## indium phosphide (InP) [F-43m], periodically ordered alloy containing 1 S_P per 8 P lattice sites, In8P7S (F-43m), uncharged cell, stretched in the [111] direction with all other strains free to relax
DFT-r2SCAN results
distance between the In-S neighbours that the load stretches most (at 0% tensile strain): 2.635 Å
distance between the In-S neighbours that the load stretches most (at 1% tensile strain): 2.647 Å
distance between the In-S neighbours that the load stretches most (at 2.5% tensile strain): 2.668 Å
distance between the In-S neighbours that the load stretches most (at 5% tensile strain): 2.716 Å
distance between the In-S neighbours that the load stretches most (at 7.5% tensile strain): 2.783 Å
distance between the In-S neighbours that the load stretches most (at 10% tensile strain): 2.865 Å